[rev-vdW-DF2//r2SCAN+rVV10] bare Ta(110), reaction RuCp2 → Ru(C5H5)* + C5H5* (dissociative adsorption), 1.23 nm² cell (remark: r2SCAN+rVV10 missed its lab check on barriers; a higher saddle may lie on the way; the saddle covers only a later part of the step): energy barrier measured from an intermediate = 0.39 eV, TS energy vs. separated reactants = -2.79 eV, reverse barrier height Eb,rev = 1.54 eV
[LAK ΔSCF on r2SCAN geometries] amorphous ternary oxide containing indium and gallium in a mole ratio of 3 to 1, In atom (with a share of the trapped electrons; neighbours O at 2.11, 2.16 and 2.19 Å; nearest metal In at 2.77 Å; 4.14 Å from the defect) at interstitial H (charge -1; as a hydroxyl; nearest metals In at 2.4 Å, In at 2.5 Å, In at 2.6 Å, Ga at 2.9 Å and In at 2.9 Å) (remark: not checked against measurements; a learned potential made the glass; it may ionize in a larger cell; metals trap two of the electrons, and in HSE06 such forms are almost never as stable as charge +1; without the cell's charged background, about 0.2 eV higher per unit of positive charge): ΔBE(In 3d) relative to the In mean in the defect-free film = -0.58 eV
[detailed balance with unit sticking on r2SCAN+rVV10//rev-vdW-DF2] surface-bound TiBr4 on aluminum-terminated Al3Ti(110) (remark: the same calculation in rev-vdW-DF2 missed its lab check on binding energies; may include the slab's own magnetism; the program warned about an electronic state): log10 k_des (s⁻¹) at 200 °C = -8.2, log10 k_des (s⁻¹) at 300 °C = -3.8, log10 k_des (s⁻¹) at 400 °C = -0.7
[r2SCAN + Landauer transport] hcp Ru(0001) / ~20 Å melt-quenched TaN / hcp Ru(0001) junction, ensemble mean of 3 small samples, stack listed upward from the bottom, close-packed rows parallel (remark: this method missed its lab check on sharp joins of pure metals; a learned potential made the glass): RA product = 8.27 fΩ m²
[PBE0-D3(BJ)/SMD//B3LYP-D4] the aqueous cleavage of the Si-N bond of Si(NH2)2F-NHSiH3 (a cluster model of silicon nitride) by HF, 6 further explicit waters, etchant at 1 mol/L, associative path (remark: this method missed its lab check): product-complex free energy at 25 °C, referenced to the free reactants = -91.6 kJ/mol
[RPBE on rescaled rev-vdW-DF2 geometries] As substituting for one Si atom at a depth of 3.0 Å in Si-terminated NiSi2(111) (remark: the same calculation in rev-vdW-DF2 missed its lab check on pure metals): As-on-Si defect formation energy E_f (chemical potentials: gas-phase AsH3 − 3/2 H2 for As, elemental solid for Si) = 0.48 eV, segregation energy relative to the equivalent site 4.6 Å below the surface (negative if this site is favored) = 0.02 eV
[r2SCAN + T-matrix and Boltzmann transport] MgO in Fm-3m, No. 225, Mn_{Mg}, charge q = 0, 2S = 5, n_def = 1×10²⁰ cm⁻³, T = 300 K, BTE-RTA (remark: this method missed its lab check; leaves out scattering by the defect's spin or reorientation): phonon frequency at 50% thermal conductivity accumulation = 6.5 THz, phonon mean free path Λ corresponding to a normalized cumulative thermal conductivity of 50% = 29 nm
[RPBE ΔSCF on r2SCAN+rVV10 geometries] clean Rh(111), Br atom (in BrSi; bonded to Si) of reacted SiBr4 (split into BrSi (on Rh) and 3 × Br (on Rh)), θ = 1.01 nm⁻² (remark: its lab check passed, but had no case like this; other products may be lower): Br 3d5/2 XPS peak position on a Fermi-referenced binding-energy scale calibrated with one measured line = 69.40 eV
[RPBE on rescaled r2SCAN geometries] NiSi in Pnma, free-standing 1.67 nm thick (001) film, 24 atomic layers, both faces Si-terminated and cut 0.59 Å above the next Ni layer, 300 K, current along [010] (remark: not checked against measurements; a slightly lower magnetic state may exist): width-normalised Sharvin conductance GSh/W = 11.5 G₀/nm, area-specific ballistic conductance G_bal/A = 0.524 ×10¹⁵ S/m², ratio of ballistic conductance per cross-sectional area to that of the bulk = 0.931, electrical conductivity normalized to the bulk value for the same constant relaxation time = 0.771
[rev-vdW-DF2] adlayer of PhMe on Mo(110), slab area 1.12 × 10⁻¹⁴ cm² per cell (remark: not checked against measurements): mean adsorption energy (per adsorbate, negative for favorable adsorption) at a surface density of 0.9 nm⁻² = -2.58 eV, mean adsorption energy (per adsorbate, negative for favorable adsorption) at a surface density of 1.8 nm⁻² = -2.49 eV, mean adsorption energy (per adsorbate, negative for favorable adsorption) at a surface density of 2.7 nm⁻² = -1.98 eV
[r2SCAN+rVV10 + harmonic transition-state theory on rescaled r2SCAN geometries and vibrations] TaN in P-6m2, No. 187, interstitial C (C_{i}) diffusion, at rest C takes a site of N and pushes that atom out, in the slowest direction, along [001] (remark: not checked against measurements; a lower path may have been missed; most of the impurity would be trapped at vacancies, so a measured diffusivity would be lower): log10 diffusivity (m²/s, T = 100 °C) = -49.2, log10 diffusivity (m²/s, T = 400 °C) = -30.5, log10 diffusivity (m²/s, T = 800 °C) = -21.8, diffusion activation energy Q (from the slope of the Arrhenius plot at 400 °C) = 3.11 eV, log10 D0 (D0 in m²/s, T = 400 °C) = -7.3
[transition-state theory on optB88-vdW//r2SCAN+rVV10] clean Ru(10-10), reaction H2 → H* + H*, in-plane cell area 0.92 nm², pressure of the gas 10 Pa (remark: r2SCAN+rVV10 missed its lab check on barriers; its electronic state is in doubt; no saddle was found; r2SCAN+rVV10's magnetism here may be an artefact): log10 of the reaction probability at 250 °C = 0.0